Computed values

TaTiCo6 (#25) / PBEsol / bulk modulus 233 GPa
PbCuSeF (#129) / PBEsol / bulk modulus 74 GPa